* trigonal Ga<sub>2</sub>HfS<sub>4</sub>(01-13) slab in P3m1: r²SCAN+rVV10 (remark: may be polar) γ<sub>surf</sub> 0.77 J/m²
* monoclinic (B<sub>3</sub>P<sub>4</sub>H<sub>16</sub>)(BF<sub>4</sub>) in P2<sub>1</sub>/m, (11-1) slab: r²SCAN+rVV10 γ<sub>surf</sub> 0.16 J/m²
* monoclinic Hg<sub>3</sub>V<sub>2</sub>O<sub>6</sub>(100) slab in P2<sub>1</sub>/c: r2SCAN meta-GGA γ<sub>surf</sub> 0.33 J/m²
* cubic Zr<sub>3</sub>PtAl<sub>2</sub>N(211) slab in Fd-3m: GGA-PBEsol γ<sub>surf</sub> 2.25 J/m²
* AgGa3 in Pmm2, (103) surface: r²SCAN+rVV10 γ<sub>surf</sub> 0.76 J/m²
* LiAlP2S6 in P-31c, (11-20) surface: r²SCAN+rVV10 γ<sub>surf</sub> 0.48 J/m²
* triclinic Bi<sub>6</sub>ThO<sub>12</sub>(-321) slab in P1: r2SCAN meta-GGA γ<sub>surf</sub> 0.50 J/m²
* cubic HgTe<sub>2</sub>(100) slab in Pa-3: r²SCAN+rVV10 γ<sub>surf</sub> 0.20 J/m²
* RbKNaAlH2F4 in P42/mmc, (110) surface: r²SCAN+rVV10 γ<sub>surf</sub> 0.53 J/m²
* hexagonal TaIrB<sub>2</sub>(10-11) slab in P-6m2: GGA-PBEsol γ<sub>surf</sub> 2.17 J/m²
* orthorhombic Mo<sub>2</sub>Ir<sub>3</sub>B<sub>5</sub>(121) slab in Imm2: r2SCAN meta-GGA γ<sub>surf</sub> 2.76 J/m²
* orthorhombic VSi<sub>2</sub>(312) slab in Ccce: r2SCAN meta-GGA γ<sub>surf</sub> 2.04 J/m²
* Sr3LaAgMn2O9 in P321, (01-11) surface: r²SCAN+U γ<sub>surf</sub> 1.17 J/m²
* Lu2O2Te in P-3m1, (01-11) surface: r2SCAN meta-GGA γ<sub>surf</sub> 0.49 J/m²
* CaGa2Si2As2 in R-3m, (01-18) surface: r2SCAN meta-GGA γ<sub>surf</sub> 0.99 J/m²
* trigonal Au<sub>3</sub>Hg(10-11) slab in P-3m1: r2SCAN meta-GGA γ<sub>surf</sub> 0.42 J/m²
* Hg2GeSe4 in I-4, (101) surface: r²SCAN+rVV10 (remark: may be polar) γ<sub>surf</sub> 0.50 J/m²
* Cs4VSe4 in I41/acd, (001) surface: r2SCAN meta-GGA γ<sub>surf</sub> 0.19 J/m²
* orthorhombic NiMnO<sub>3</sub>(010) slab in Pnma: r²SCAN+U (remark: perhaps lowered by a distortion) γ<sub>surf</sub> 0.96 J/m²
* trigonal SnGeSb<sub>2</sub>Te<sub>2</sub>(01-13) slab in P3m1: r²SCAN+rVV10 γ<sub>surf</sub> 0.39 J/m²
* G-type Nd<sub>2</sub>Si<sub>2</sub>O<sub>7</sub>(101) slab in P2<sub>1</sub>/c: r2SCAN meta-GGA γ<sub>surf</sub> 1.04 J/m²
* tetragonal ThNi<sub>2</sub>Si<sub>2</sub>(103) slab in I4/mmm, no spin: r2SCAN meta-GGA γ<sub>surf</sub> 1.53 J/m²
* tetragonal BeZnSb<sub>4</sub>(104) slab in P4<sub>1</sub>: r2SCAN meta-GGA (remark: may be polar) γ<sub>surf</sub> 0.54 J/m²
* double perovskite Ca<sub>3</sub>WO<sub>6</sub>(100) slab: r²SCAN+U γ<sub>surf</sub> 1.16 J/m²